Computed values

Formula & Case & Theory & Remark & EB(In 3d) − ⟨EB(In 3d, defect-free film)⟩ [eV] \\
\hline
amorphous InGaZnO4 of low density (4.75 g/cm³) & In atom (with a share of the trapped electrons; neighbours O at 2.14, 2.17, 2.19 and 2.54 Å; nearest metal Ga at 2.62 Å; 1.91 Å from the defect) at an O vacancy (charge 0; the missing O was bonded to 2 In and 1 Ga; nearest metals Ga at 1.9 Å, In at 1.9 Å, In at 2.4 Å, Zn at 3.3 Å and Zn at 3.4 Å) & LAK ΔSCF on r2SCAN geometries & not checked against measurements; a learned potential made the glass; the structure isn't a minimum in HSE06 & 0.14 \\